AgCu3 (P4/mmm)
functional: PET-OMAD-S (machine-learned potential)
E_form: 0.06 eV atom⁻¹